Compound & Functional & Remark & Thermochemical threshold energy at 0 K [eV] \\
\hline
the gas-phase dissociative electron attachment e⁻ + SnMe(OMe)2 → SnMe(OMe) + OCH3⁻ & CCSD(T)//ωB97X-D3(BJ) & not checked against measurements & 0.32 \\
gas-phase dissociative electron attachment e⁻ + ScCl3(PMe3) → ScCl2(PMe3) + Cl⁻ & ωB97M-V//ωB97X-D3(BJ) & not checked against measurements & 1.76 \\
the gas-phase ion-pair formation e⁻ + Nb(NMe2)2 → Nb(NMe2)⁻ + NMe2⁺ (rearranged) + e⁻ & ωB97M-V//ωB97X-D3(BJ) & not checked against measurements & 8.70 \\
the gas-phase dissociative electron attachment e⁻ + PMe2(NEtMe) → PMe2⁻ + NEtMe & B2GP-PLYP-D3(BJ)//ωB97X-D3(BJ) & not checked against measurements & 2.38 \\